Simulation summary

Cr1 Ni4 Zr1 [F-43m] was studied in r²SCAN (remark: not the ground state), where its density of states within about 0.4 eV of the Fermi level equals 0.842 states/eV per atom, its spin polarisation near the Fermi level equals -9.27 % and its largest spin moment on one atom equals 3.639 μB.
Within r²SCAN, B4 Ir4 Y1 [P42/n] is found to have a density of states within about 0.4 eV of the Fermi level of 0.286 states/eV per atom.
A neutral gallium antisite on the germanium site (GaGe) (site 5 of 5) in Ga1 Ge7 Ti4 [C2] (48-atom cell) was studied in GAM, where its density of states within about 0.4 eV of the Fermi level equals 0.292 states/eV per atom.
Within BEEF-vdW, a neutral carbon vacancy defect (VC) (next to 6 Nb) in C1 Hf1 N1 Nb1 [P3m1] (32-atom cell) is found to have a density of states within about 0.4 eV of the Fermi level of 0.377 states/eV per atom.